Simulation summary

clean W(110) surface, tris(methylcyclopentadienyl)yttrium adsorbed on a full inhibitor layer of (dimethylamino)trimethylsilane (bound by SiMe3(NMe2) → SiC5H14N* + ½ H2; 2.0 per nm²), 1.48 nm² cell; transition-state theory on optB88-vdW//r²SCAN+rVV10 (remark: not checked against measurements; with estimated vibrations); Arrhenius activation energy of molecular desorption (250 °C): 1.17 eV; log10 of the rate constant of molecular desorption in s⁻¹ (150 °C): 5.9; log10 of the rate constant of molecular desorption in s⁻¹ (250 °C): 8.6; log10 of the rate constant of molecular desorption in s⁻¹ (350 °C): 10.4
amorphous Si₃N₄ with 4.3×10¹⁴ cm⁻² NH₂ and 4.3×10¹⁴ cm⁻² NH, reaction [C9H21NO3Si]H* + Ru(EtCp)2 → [C9H21NO3Si]Ru(EtCp)* + EtCpH (Ru(EtCp)2 = bis(ethylcyclopentadienyl)ruthenium) at a full inhibitor layer of (3-aminopropyl)triethoxysilane (bound by APTES → SiC9H22NO3* + H*; 1.7 per nm²), 1.16 nm² cell; r²SCAN+rVV10 (remark: not checked against measurements; a spectator ligand has slipped on or left its metal; its edge-sharing tetrahedra may be unusually reactive; one patch of a glass that a learned potential made; the reference layer relaxed to a lower form; the slab has a lower form); reaction energy (from the separated reactants to the adsorbed products): 2.55 eV
amorphous HfO2 with 6.7 OH per nm², trichloro(cyclopentadienyl)hafnium adsorbed on a full inhibitor layer of acetic acid (bound by AcOH + OH* → C2H3O2* + H2O; 6.7 per nm²), less one molecule per cell,, 1.19 nm² cell; transition-state theory on HSE06-D3(BJ)//r²SCAN+rVV10 (remark: not checked against measurements; one patch of a glass that a learned potential made; with estimated vibrations); Arrhenius activation energy of molecular desorption (250 °C): 1.32 eV; log10 of the rate constant of molecular desorption in s⁻¹ (150 °C): 3.1; log10 of the rate constant of molecular desorption in s⁻¹ (250 °C): 6.1; log10 of the rate constant of molecular desorption in s⁻¹ (350 °C): 8.1
bare Ru(0001), reaction Ru(acac)2(CO)2 → Ru(acac)2(CO)* + CO* (Ru(acac)2(CO)2 = bis(acetylacetonato)dicarbonylruthenium) at a full inhibitor layer of acetylacetone (enol) (bound by Hacac → C5H7O2* + ½ H2; 2.5 per nm²), 1.57 nm² cell, gas at 10 Pa; transition-state theory on r²SCAN+rVV10 (remark: not checked against measurements; a higher saddle may lie on the way; from a constrained structure, not a true saddle; other bonds change too; the product can fall back, so it assumes a further step that takes 1 s; with estimated vibrations); log10 of the net rate per site in s⁻¹, ignoring competing reactions (150 °C): -16.8; log10 of the net rate per site in s⁻¹, ignoring competing reactions (250 °C): -16.5; log10 of the net rate per site in s⁻¹, ignoring competing reactions (350 °C): -16.4
clean Mo(110) surface, reaction [O]* + Mo(cht)(CO)3 → [O]Mo(cht)(CO)2* + CO (Mo(cht)(CO)3 = tricarbonyl(cycloheptatriene)molybdenum) at a full inhibitor layer of acetic acid (bound by AcOH → C2H3O* + O* + ½ H2; 3.9 per nm²), 1.54 nm² cell, gas at 10 Pa; transition-state theory on optB88-vdW//r²SCAN+rVV10 (remark: not checked against measurements; from a constrained structure, not a true saddle; with estimated vibrations); Arrhenius activation energy of the reaction from the adsorbed state (250 °C): 1.22 eV; log10 of the rate constant of the reaction from the adsorbed state in s⁻¹ (250 °C): -2.1; log10 of the reaction probability per collision (250 °C): -12.2
a-WO₃ surface (4.1 OH nm⁻²) representing the native oxide of tungsten, reaction C5H13O2Si* + H2O → C5H14O3Si + H* at a full inhibitor layer of trimethoxy(propyl)silane (bound by Si(nPr)(OMe)3 + H* → SiC5H13O2* + CH4O; 2.0 per nm²), 1.46 nm² cell, gas at 10 Pa; transition-state theory on optB88-vdW//r²SCAN+rVV10 (remark: r2SCAN+rVV10 missed its lab check on layers' densities and losses; one patch of a glass that a learned potential made); Arrhenius activation energy of the reaction from the adsorbed state (250 °C): 0.97 eV; log10 of the rate constant of the reaction from the adsorbed state in s⁻¹ (250 °C): 1.2; log10 of the reverse rate constant in s⁻¹ (250 °C): 2.8; Arrhenius activation energy of desorption of the gaseous product (250 °C): 1.30 eV; log10 of the rate constant of desorption of the gaseous product in s⁻¹ (250 °C): 6.9; log10 of the reaction probability per collision (250 °C): -11.3
amorphous SiO₂ with 4.1 OH/nm², reaction O-H* + CCTBA → O-Co2(CO)6(C6H10·H)* (CCTBA = dicobalt hexacarbonyl tert-butylacetylene) at a full inhibitor layer of (dimethylamino)trimethylsilane (bound by SiMe3(NMe2) + H* → SiC3H9* + C2H7N; 2.8 per nm²), 1.45 nm² cell, gas at 10 Pa; transition-state theory on optB88-vdW//r²SCAN+rVV10 (remark: not checked against measurements; a structure isn't fully relaxed; from a constrained structure, not a true saddle; one patch of a glass that a learned potential made; other bonds change too; the slab has a lower form; with estimated vibrations); log10 of the rate constant of the reaction from the adsorbed state in s⁻¹ (250 °C): -28.7
Ge(100)-(2×1):H with one H per dimer atom, reaction B2H6 → B2H5* + H* (with further changes of bonds), 1.28 nm² cell; r²SCAN+rVV10 (remark: not checked against measurements; other bonds change too); reaction energy (from the separated reactants to the adsorbed products): 1.58 eV
bare TiN(100), Mo(CO)6 adsorbed on a full inhibitor layer of benzaldehyde (bound by benzaldehyde → benzaldehyde*; 2.2 per nm²), 1.78 nm² cell; rev-vdW-DF2//r²SCAN+rVV10 (remark: not checked against measurements; its electronic state is in doubt); molecular adsorption energy (negative if bound): -0.59 eV
bare Co(0001), tetrakis(dimethylamido)hafnium adsorbed on a full inhibitor layer of butylphosphonic acid (bound by BuPO3H2 → PC4H10O3* + ½ H2; 5.4 per nm²), less one molecule per cell,, 1.47 nm² cell, gas at 10 Pa; transition-state theory on rev-vdW-DF2//r²SCAN+rVV10 (remark: not checked against measurements; with estimated vibrations); log10 of the equilibrium fractional coverage by the intact molecule, ignoring reactions (250 °C): -10.2
clean Cu(111) surface, reaction [C7H5O2]* + HfCl4 → Cl* + [C7H5O2]HfCl3* at a full inhibitor layer of benzoic acid (bound by PhCOOH → C7H5O2* + ½ H2; 5.4 per nm²), 1.48 nm² cell, gas at 10 Pa; transition-state theory on optB88-vdW//r²SCAN+rVV10 (remark: not checked against measurements; a chelated product may be lower; an inhibitor lifts off the surface, over an unknown barrier; from a constrained structure, not a true saddle; includes a rearrangement of the surface; the top may be a constrained point on the way into the layer; with estimated vibrations); log10 of the reverse rate constant in s⁻¹ (250 °C): -5.5
hydroxylated m-ZrO₂(-111) with 4.5 bridging OH/nm², reaction MoO2(acac)2 → MoO2(acac)* + acac* (MoO2(acac)2 = bis(acetylacetonato)dioxomolybdenum), 1.33 nm² cell; rev-vdW-DF2//r²SCAN+rVV10 (remark: r2SCAN+rVV10 missed its lab check on barriers; a lower path may exist; includes a rearrangement of the surface; the saddle may be that of another motion); activation barrier (from the adsorbed state): 0.82 eV
wurtzite CoO(0001) with 5.7 bridging OH per nm² (a model of cobalt's native oxide), reaction C3H9OSi* + H2 → C3H10OSi + H* at a full inhibitor layer of (dimethylamino)trimethylsilane (bound by SiMe3(NMe2) + H* → SiC3H9* + C2H7N; 2.8 per nm²), 1.40 nm² cell; r²SCAN+rVV10 (remark: this method missed its lab check on layers' densities and losses); transition-state energy (relative to the separated reactants): 0.71 eV; largest barrier from a minimum on the path itself: 0.64 eV; reaction energy (from the separated reactants to the adsorbed products): 0.60 eV; reaction energy (from the separated reactants to the separated products): 1.67 eV; desorption energy of the gaseous product: 1.07 eV
Si(100)-2×1 fully covered by H–Si–Si–NH₂ dimers with the same orientation along the row, reaction Si-H* + Ru(dmbd)(CO)3 → Si-Ru(CO)3(dmbd·H)* (Ru(dmbd)(CO)3 = tricarbonyl(2,3-dimethylbutadiene)ruthenium), 1.18 nm² cell; optB88-vdW//r²SCAN+rVV10 (remark: not checked against measurements); reaction energy (from the separated reactants to the adsorbed products): -0.21 eV
amorphous Al2O3 with 7.2 OH per nm², carrying the product of O-H* + CoCp2 → O-Co(C5H5)* + CpH, reaction Co(C5H5)* + H2 → CoH(C5H5)* + H* (with that H on an atom that held the fragment), 1.11 nm² cell, gas at 10 Pa; transition-state theory on HSE06-D3(BJ)//r²SCAN+rVV10 (remark: not checked against measurements; includes a rearrangement of the surface; one patch of a glass that a learned potential made; the precursor's own reaction is doubtful; the reference surface isn't in its lowest form; the slab has a lower form; with estimated vibrations); log10 of the rate constant of the reaction from the adsorbed state in s⁻¹ (250 °C): 9.7
bare Rh(111), tetrakis(dimethylamido)hafnium adsorbed on a full inhibitor layer of aniline (bound by aniline → C6H6N* + ½ H2; 3.0 per nm²), 0.99 nm² cell; transition-state theory on rev-vdW-DF2//r²SCAN+rVV10 (remark: not checked against measurements; its electronic state is in doubt; r2SCAN+rVV10's magnetism here may be an artefact; with estimated vibrations); Arrhenius activation energy of molecular desorption (250 °C): 0.84 eV; log10 of the rate constant of molecular desorption in s⁻¹ (150 °C): 9.1; log10 of the rate constant of molecular desorption in s⁻¹ (250 °C): 11.0; log10 of the rate constant of molecular desorption in s⁻¹ (350 °C): 12.3